Simulation summary

HfScAu8Zn2 (P-1)
functional: HSE06 hybrid DFT
E_f: -0.5 eV/atom

trigonal In2GaNSb2 (P3m1), +3% biaxial strain in the (11-20) plane, other dimensions held
functional: OFR2
DOS within ~0.2 eV of E_F: 0.219 states/eV per atom

orthorhombic MoS3 (molybdenum trisulphide) (Pbcn)
functional: DFT (PBEsol)
mass per unit volume: 3.381 g/cm^3
avg. NN distance r_NN: 2.159 angstrom
unit-cell edge length a: 8.142 angstrom
b-axis length: 11.38 angstrom
cell length c: 8.147 angstrom
average distance from the S site to the atoms in its nearest-neighbour shell: 2.216 angstrom

LiSn2I5 (C2), -1% uniaxial strain along [100]
functional: DFT (PBEsol)
computed band gap: 1.0 eV

orthorhombic BaCaMgTe3 (Cmcm), +3% biaxial strain in the (100) plane, other dimensions held
functional: HSEsol
computed band gap: 2.3 eV

orthorhombic Ru2PtNi (Cmmm), +0.8% biaxial strain in the (100) plane
functional: AM05
DOS within ~0.2 eV of E_F: 1.491 states/eV per atom
Fermi-surface average of v_F: 3.526 10⁵ m/s
strain energy E_s: 2.470 meV atom⁻¹
average in-plane normal stress (+ tensile, − compressive): 3.805 GPa

tetragonal GePdNi2Si2 (P4mm)
functional: r2SCAN meta-GGA
mass per unit volume: 7.286 g/cm^3
avg. NN distance r_NN: 2.372 angstrom
unit-cell edge length a: 3.794 angstrom
cell length c: 5.583 angstrom
average distance from the Ge site to its 13 nearest neighbors: 2.812 angstrom

SbSeO (I4/mmm), on the lattice of BiSeO
functional: MACE-MPA-0 (machine-learned potential)
remark: without LO-TO splitting
top zone-centre optical mode: 301 1/cm